Simulation summary

We ran r2SCAN on the Nb-Mo-Pt-Al compound NbMoPt$_{2}$Al$_{4}$ (Pmm2, #25) and found that its density of states within about 0.4 eV of the Fermi level is 0.608 states/eV per atom.

When a copper substitutional on gold ($\mathrm{Cu_{Au}}$) in Hf-Au-In compound HfAuIn (Cmcm, #63) (substitution level 1/10) is calculated with BLYP, the density of states within about 0.4 eV of the Fermi level is 0.398 states/eV per atom.

When the (100) surface of Ag-Cu compound Ag$_{2}$Cu$_{3}$ (P4/mmm, #123) (thickness t = 9.7 Å) is calculated with PBEsol, the density of states within about 0.2 eV of the Fermi level is 0.323 states/eV per atom.

We ran BEEF-vdW on BiSb$_{2}$Te$_{4}$ (R$\bar{3}$m, #166) (remark: doubtful) and found that its density of states within about 0.2 eV of the Fermi level is 0.521 states/eV per atom.

We ran r2SCAN on the scandium niobium germanide ScNbGe (P4/nmm, #129) and found that its formation energy is -0.72 eV/atom.

We ran HSE06 on a neutral vanadium vacancy ($\mathrm{Vac_{V}}$) in vanadium aluminum oxide VAl$_{4}$O$_{7}$ (Cmcm, #63) (relative to the pure elements, supercell of 48 atoms) (remark: doubtful: it includes the strain energy of another functional's geometry) and found that its formation energy is 4.74 eV.

We ran r2SCAN on the (110) surface of Ca2V2O7 (C2/m) (16.7 Å film) and found that its ionization potential is 7.08 eV.

We ran optPBE-vdW on the scandium zirconium oxide ScZr$_{3}$O (R$\bar{3}$m, #166) and found that its density of states within about 0.4 eV of the Fermi level is 1.002 states/eV per atom.

When an arsenic substitutional on phosphorus ($\mathrm{As_{P}}$) in ordered Ba$_{0.5}$Sr$_{0.5}$PdP (P$\bar{3}$m1, #164) (substitution level 1/8) is calculated with r2SCAN, the lattice constant a is 4.189 Å, the lattice constant c is 9.248 Å, the mean distance from the doped site to its 3 nearest neighbours is 2.506 Å and the change in volume per atom is 0.937 %.

When a neutral arsenic vacancy ($\mathrm{V_{As}}$) (site 3 of 3) in ordered In$_{0.8}$Ga$_{0.2}$P$_{0.4}$As$_{0.6}$ (P1, #1) (relative to the pure elements, supercell of 30 atoms) is calculated with HSE06 (remark: doubtful: it includes the strain energy of another functional's geometry), the formation energy is 3.14 eV.

When the (010) surface of barium calcium tantalum oxide Ba$_{2}$CaTaO$_{6}$ (C2/m, #12) (thickness t = 5.9 Å) is calculated with PBEsol, the mean distance to the nearest neighbour is 2.121 Å, the distance between the film's outermost nuclei is 4.923 Å and the shortest distance between two atoms is 1.881 Å.

We ran PBEsol on the (100) surface of Mg-Hf-Ga compound Mg$_{2}$HfGa$_{5}$ (I4/mmm, #139) (thickness t = 6.0 Å) and found that its surface energy is 1.07 J/m2.

When the (110) surface of Mg-Sc-Ag compound MgSc$_{4}$Ag$_{5}$ (P4/mmm, #123) (thickness t = 9.4 Å) is calculated with r2SCAN+D3(BJ)-ATM, the density of states within about 0.2 eV of the Fermi level is 0.833 states/eV per atom.

We ran HSE06+D3(BJ) on a sheet of HfSnS2Te2 (P2/m) (2 layers) (remark: doubtful) and found that its work function is 5.43 eV.

We ran optB88-vdW on a zinc substitutional on cobalt ($\mathrm{Zn_{Co}}$) (site 4 of 4) in Co-Ag-Cu compound Co$_{2}$AgCu$_{2}$ (P3m1, #156) (doped with 25% zinc) and found that its density of states within about 0.4 eV of the Fermi level is 0.601 states/eV per atom, its spin polarisation near the Fermi level is -37.66 %, its net spin moment of the cell is 4.526 μB and its largest spin moment on one atom is 1.572 μB.

We ran r2SCAN on the V-Mo-Mn compound V$_{2}$MoMn (F$\bar{4}$3m, #216) and found that its lattice constant a is 5.923 Å, its density is 8.079 g/cm³, its mean distance to the nearest neighbour is 2.565 Å and its shortest distance between two atoms is 2.565 Å.

When the (101) surface of Nb2Co2In (P4/mbm) (5.6 Å film) is calculated with r2SCAN, the surface energy is 2.11 J/m2.

When the Ta-W-Co compound TaWCo$_{4}$ (P6$_{3}$mc, #186) is calculated with PET-OMat-S (machine-learned potential) (remark: without LO-TO splitting), the highest zone-center phonon is 378 cm-1.

We ran rVV10 on Sn substituting for Si in CuSiO3 (Pmma) (25% Sn) (remark: not the ground state) and found that its net spin moment of the cell is 4 μB and its largest spin moment on one atom is 0.648 μB.

We ran r2SCAN on IrRuRh3Pt2 (Cm) and found that its transverse speed of sound in a polycrystal is 3.121 km/s and its elastic Debye temperature is 427.3 K.

We ran r2SCAN+rVV10 on the (001) surface of thallium iron bromide TlFeBr$_{3}$ (Pnma, #62) (thickness t = 7.5 Å) and found that its ionization potential is 4.93 eV.

When a vanadium substitutional on hafnium in chromium hafnium arsenide CrHfAs$_{2}$ (P$\bar{3}$m1, #164) (substitution level 1/8) is calculated with r2SCAN, the substitution energy is 1.28 eV.

We ran r2SCAN on a neutral arsenic antisite on the aluminum site ($\mathrm{As_{Al}}$) in ordered In$_{0.75}$Al$_{0.25}$As (I$\bar{4}$2m, #121) (relative to the pure elements, supercell of 40 atoms) (remark: doubtful) and found that its formation energy is 2.57 eV.

We ran r2SCAN on Sn substituting for Al in AgCd2AlS4 (I-42m) (1 in 4) and found that its substitution energy is 3.11 eV.